Calculated properties

r2SCAN, without spin-orbit coupling, at 300 K predicts that CaCl2 (space group Fm-3m) has a m*_DOS,e of 1.75 m_0 and a m*_DOS,h of 3.48 m_0.